the 37° (4̄ 3̄ 5)/(1̄ 0 1) asymmetric grain boundary in θ-CuAl₂ was studied in r2SCAN (remark: not checked against measurements; a lower structure may exist), where its grain boundary energy equals 0.37 J m⁻².